Computed values

K2CaCd2O4 [C2/m] was studied in r2SCAN shifted to the HSE06 gap, where its calculated onset above band gap equals 0.14 eV, its onset of direct absorption at 10 per μm equals 3.69 eV, its direct absorption at 589 nm equals 0.00 per μm and its efficiency of an ideal solar cell 0.5 μm thick by direct absorption equals 7.7 %.

Within r2SCAN shifted to the HSE06 gap + spin-orbit coupling, CsCuPo [C2/m] is found to have a calculated onset above band gap of 0.01 eV, an onset of direct absorption at 10 per μm of 2.11 eV, a direct absorption at 589 nm of 10 per μm and an efficiency of an ideal solar cell 0.5 μm thick by direct absorption of 22.0 %.

Within r²SCAN, NiCuZn [Imm2] is found to have an interband ε2 (0.5 eV) of 41, an interband ε2 (0.75 eV) of 26, an interband ε2 (1 eV) of 30, an interband ε2 (1.25 eV) of 25, an interband ε2 (1.5 eV) of 21 and an interband ε2 (2 eV) of 15.

Within r²SCAN, Cu5FeS4 [Pm] is found to have a mean Bader basin volume (Cu) of 12.5 Å³, a mean Bader basin volume (Fe) of 12.0 Å³ and a mean Bader basin volume (S) of 21.0 Å³.

Within r2SCAN+rVV10, C10H10CrO5S [P-1] is found to have a quadrupole coupling size (S) of 26.0 MHz and a highest NQR line (S) of 13.1 MHz.

Within r2SCAN+rVV10, RaBiBS4 [C2/m] is found to have a mean electron mass of 0.60 electron masses.

Within r²SCAN, Zr2PdSb [P21/m] is found to have a plasma frequency of 2.81 eV, a rms Fermi velocity of 3.13 ×10⁵ m/s, a resistivity times mean free path of 21.0 ×10⁻¹⁶ Ω m², a lowest plasma frequency of 2.18 eV, a highest plasma frequency of 3.52 eV and a resistivity times mean free path along best axis of 14.4 ×10⁻¹⁶ Ω m².

Ca2BiPtO6 [P21/c] was studied in HSE06, where its sizes of the largest moments within atomic spheres (O) equals 0.13 μB and its sizes of the largest moments within atomic spheres (Pt) equals 0.10 μB.